Simulation summary

[GGA-PBEsol] Mg3Zr (P-6m2): density = 3.118 g/cm³, mean distance to the nearest neighbour = 3.093 Å, lattice constant a = 3.093 Å, lattice constant c = 10.55 Å, mean distance from the Mg site to its 12 nearest neighbours = 3.137 Å
[r2SCAN meta-GGA] CoCu2InPd (P3m1) (remark: not the ground state): density = 8.868 g/cm³, mean distance to the nearest neighbour = 2.507 Å, lattice constant a = 4.062 Å, lattice constant c = 5.336 Å, mean distance from the Cu site to its 11 nearest neighbours = 2.618 Å